[DFT-r2SCAN] C at the Σ5 (210)[001] symmetric tilt grain boundary in fcc Cu, interstitial, 1.17 solute atoms per nm²: minimum C–Cu separation = 2.05 Å, q_Bader(C solute) = -0.99 e, grain boundary expansion relative to the clean boundary, measured along the boundary normal = 0.04 Å